We ran PET-OMAD-S (machine-learned potential) on InGa4Al (C2/m) and found that its V/N is 19 Å³/atom. When Gd2Co2B3C (P1) is calculated with r²SCAN, the V/N is 13 Å³/atom. We ran PET-MAD-S 1.6 (machine-learned potential) on Rb4In4PoTe3 (Cm) and found that its V/N is 40 Å³/atom. When ordered Sc2Si0.5Ge0.5S (P2/m) is calculated with MACE-MPA-0 (machine-learned potential), the V/N is 19 Å³/atom.